Calculated properties

Y3Ag2AuTe6 in P31m / HSE06 / net spin moment: 0.00 μB/atom
TaNbMoSi6 in P2 / r2SCAN / net spin moment: 0.00 μB/atom
Be3Si6H8F6 in C2 / r²SCAN with independent particles and HSE06's gap, at 589 nm / Δn at 589 nm (for hν < direct Eg): 0.465 / refractive index n at 589 nm (below the direct band gap): 1.91
LaCuPO in P4/nmm / r²SCAN+rVV10 / volume: 16.8 Å³/atom
LiAlP2S6 in P-31c / HSE06+D3 / volume: 18.6 Å³/atom
GaAs5 in Pbam, (100) surface / r²SCAN+rVV10 / valence band maximum below the vacuum level: 5.08 eV
Ca3V2O8 (calcium orthovanadate) in C2/m / G0W0 from r²SCAN / electron complexity factor (G0W0): 1.9 / minimum eigenvalue of the G0W0 electron effective mass tensor: 1.65 m0 / largest principal electron effective mass (G₀W₀): 2.47 m0 / assured G₀W₀ conduction-band complexity factor: 1.8 / assured conduction-band density of states effective mass in the G0W0 approximation: 3.15 m0
K3TeSeSCl in Pm / r²SCAN+rVV10 / calculated density: 2.93 g/cm^3 / E_hull (compound itself excluded from the hull): 50 meV/atom / cohesive energy of the solid: 3.07 eV atom⁻¹